DFT results

| crystal | symmetry | case | theory | result |
|---|---|---|---|---|
| ordered Sn₀.₁₂₅Ge₀.₂₅Si₀.₆₂₅ | Pmm2, no. 25 | -1.2% biaxial strain parallel to (100) | LDA | lowest zone-center optical phonon frequency (negative if imaginary) 65.62 cm^-1 |
| NiPSe | Pmn2₁, no. 31 | - | r²SCAN | lowest zone-center optical phonon frequency (negative if imaginary) 126.9 cm^-1 |
| WCd₂MgO₆ | R3, no. 146 | - | HSE06 | lowest zone-center optical phonon frequency (negative if imaginary) 51.95 cm^-1 |
| VCsS₂ | C2/c, no. 15 | - | PBEsol | lowest zone-center optical phonon frequency (negative if imaginary) 45.38 cm^-1 |
| BiSc₂Se | R3̄m, no. 166 | using the In₂BiSe cell parameters | HSE06 | lowest zone-center optical phonon frequency (negative if imaginary) 84.01 cm^-1 |
| ordered GeS₀.₅Se₁.₅ | C2, no. 5 | - | PBEsol | lowest zone-center optical phonon frequency (negative if imaginary) 47.29 cm^-1; ε∞ (isotropic average) 7.613; Tr(κL)/3 at 300 K 2.112 W/m·K; average κL at 300 K (isotopically pure) 2.159 W/m·K; isotropically averaged refractive index n(λ → ∞) 2.759 |
| Sr2Au2ZnSi5 | Amm2 | - | MACE-MPA-0 (machine-learned potential) | lowest zone-center optical phonon frequency (negative if imaginary) 60.70 cm^-1 |
| Co₂Zn₃Y | Cmmm, no. 65 | - | PET-OMat-S (machine-learned potential) | lowest zone-center optical phonon frequency (negative if imaginary) 20.60 cm^-1 |
| Bi₂AgRuO₆ | R3, no. 146 | - | SevenNet-l3i5 (machine-learned potential) | lowest zone-center optical phonon frequency (negative if imaginary) 48.80 cm^-1 |
| Sc₂SeP | R3m, no. 160 | - | PBEsol | lowest zone-center optical phonon frequency (negative if imaginary) 157.7 cm^-1; ρph(300 K) in the ab plane 21.05 μΩ-cm; phonon-limited electrical resistivity ρc at 300 K 144.0 μΩ-cm; electron-phonon coupling constant λ 0.252; mean free path le of conduction electrons at 300 K 6.278 nm |
| IrY₂Si | Amm2, no. 38 | +1% uniaxial strain parallel to [001] | PET-OMat-S (machine-learned potential) | lowest zone-center optical phonon frequency (negative if imaginary) 95.83 cm^-1 |
| W₂NbZrN₂ | Amm2, no. 38 | - | PBEsol | lowest zone-center optical phonon frequency (negative if imaginary) -36.84 cm^-1 |